Calculated properties

the transition state of the gas-phase silylation Mo(CH2CHCH2)Cp(CO)2 + SiH2Cl2 → Mo(SiHCl2)Cp(CO)2 + CH3CHCH2, singlet path
functional: ωB97X-D3(BJ)
breaking Mo–C bond length: 2.39 Å
Mayer bond order (MBO) of the Mo–C bond being broken: 0.83
breaking H–Si bond length: 1.77 Å
Mayer bond order (MBO) of the H–Si bond being broken: 0.36
length of the developing molybdenum–silicon bond: 2.49 Å
Mo–Si Mayer bond order (forming bond): 0.73

transition state of the gas-phase silylation MoHCp(CO)3 + SiH4 → MoH(SiH3)(CO)3 + CpH, via the spin-singlet route
functional: ωB97X-D3(BJ)
breaking Mo–C bond length: 2.24 Å
Mayer bond order (MBO) of the Mo–C bond being broken: 1.62
breaking H–Si bond length: 2.01 Å
Mayer bond order (MBO) of the H–Si bond being broken: 0.21
length of the developing molybdenum–silicon bond: 2.53 Å
Mo–Si Mayer bond order (forming bond): 0.72

gas-phase ligand exchange Mo(allyl)Cp(CO)2 + SiH(CH3)3 = MoHCp(CO)2 + Si(CH2CHCH2)(CH3)3
functional: ωB97X-D3(BJ)
d(Mo-C) for the reacting bond of reactant 1: 2.20 Å
Mayer bond order in reactant 1 of the Mo–C bond involved in the reaction: 1.98
q_Hirshfeld(Mo) in the first reactant: 0.38 e
reacting Si-H bond distance in reactant 2: 1.49 Å
Si-H Mayer BO (reacting bond, reactant 2): 0.94
q_Hirshfeld(Si) in reactant 2: 0.36 e